First-principles data

Rb2Co(H2P2O7)2·2H2O (P-1, #2) / r2SCAN+U / 4p-projected electron count per Rb site in the occupied bands: 6.0 / occupied Rb 4p band centre relative to the VBM: -9.07 eV / 3d-projected electron count per Co site in the occupied bands: 7.2 / occupied Co 3d band centre relative to the VBM: -1.96 eV / 1s-projected electron count per H site in the occupied bands: 0.4 / occupied H 1s band centre relative to the VBM: -7.99 eV
NbWMo2 (P4/mmm, #123) / DFT-r2SCAN / EFG tensor eigenvalue Vzz for Nb: 1.81 ×10²¹ V/m² / Nb quadrupolar asymmetry parameter ηQ: 0.00 / Nb NQCC (absolute value): 14.0 MHz / highest nuclear quadrupole resonance frequency of niobium: 2.33 MHz / EFG tensor eigenvalue Vzz for W: -5.98 ×10²¹ V/m² / W quadrupolar asymmetry parameter ηQ: 0.00
Fe2RuZnN (P4/mmm, #123) / DFT-r2SCAN / E_f: 0.0 eV/atom
LiLaAmSbO6 (P-1, #2) / DFT-HSE06 / calculated band-gap energy: 3.2 eV
Ba2SrIrO6 (Fm-3m, #225) / DFT-r2SCAN / me*: 1.10 m₀
C38H8F20Mo2N2O8 (P-1, #2) / r2SCAN+rVV10 / EFG tensor eigenvalue Vzz for N: -8.23 ×10²¹ V/m² / N quadrupolar asymmetry parameter ηQ: 0.28 / N NQCC (absolute value): 4.07 MHz / highest nuclear quadrupole resonance frequency of nitrogen: 3.33 MHz / EFG tensor eigenvalue Vzz for Mo: 4.61 ×10²¹ V/m² / Mo quadrupolar asymmetry parameter ηQ: 0.35
Sc6Mg5Sn (Cmmm, #65) / DFT-r2SCAN (remark: metallic, and in good metals electrons carry most of the heat) / Pugh ratio (K/G): 1.79 / longitudinal sound velocity: 5.64 km s⁻¹ / speed of sound (transverse waves): 3.19 km s⁻¹ / average acoustic velocity: 3.55 km s⁻¹ / θD: 372 K / minimum lattice thermal conductivity κ_min: 0.83 W/m·K
ScTi4Rh5 (P4/mmm) / DFT-r2SCAN / interband imaginary permittivity ε″ at 3 eV: 19 / interband imaginary permittivity ε″ at 5 eV: 13